According to DFT-r2SCAN, Au substituting for Ni (12-fold site) in ZrNi12 in C2/m (1 in 24) has a DOS within ~0.4 eV of EF of 1.173 states/eV per atom, a spin polarization ratio near the Fermi energy of -62.34 %, a total magnetic moment per cell of 11.51 μB and a maximum site-projected spin moment of 0.658 μB.